With r2SCAN+D3(BJ)-ATM, we obtain for BiMgS₂I in C2/m a long-wavelength refractive index (mean over directions) of 2.637.